compound & space group & functional & net magnetic moment [μB per atom] \\
\hline
rhombohedral MgNi$_3$S$_4$ & R$\bar{3}$m, no. 166 & r²SCAN & 0.00 \\